Computed values

Within PET-OMat-S+D3(BJ) (machine-learned potential), ordered CdMnS0.5Se1.5 in #1 is found to have a shear modulus (Hill average) of 12.80 GPa, a Young's modulus (Hill average) of 35.53 GPa, a Poisson's ratio (Hill average) of 0.387, a longitudinal speed of sound in a polycrystal of 3.776 km/s, a transverse speed of sound in a polycrystal of 1.619 km/s and an elastic Debye temperature of 184.7 K.
Within DFT-r2SCAN, ordered Ge0.5Sn0.25Si0.25O2 in #47 (uniaxial strain ∥ [001]: +2%) is found to have a hole mass (harmonic mean over directions) of 1.569 m_e, an energy relative to the unstrained cell of 4.852 meV/atom and a uniaxial stress, positive in tension of 8.573 GPa.
Ta4RuCo7 in P2/m (+2.4% biaxial strain in the (001) plane, other dimensions held) was studied in DFT-PBEsol, where its density of states within about 0.4 eV of the Fermi level equals 1.462 states/eV per atom, its spin polarisation near the Fermi level equals -13.00 %, its largest spin moment on one atom equals 0.565 μB and its mean in-plane stress, positive in tension equals 12.81 GPa.
Within DFT-PBEsol, AgSbTe2 (silver antimony telluride) in #65 (same cell size and shape as AuSbTe2) is found to have an elastic Debye temperature of 190.8 K.